Mg14SiBi (Amm2, no. 38); DFT-PBE; formation enthalpy: 0.02 eV per atom
ordered Sn0.125Ge0.125Si0.75 (P-42m, no. 111); hybrid DFT (HSE06); calculated lowest direct bandgap: 0.671 eV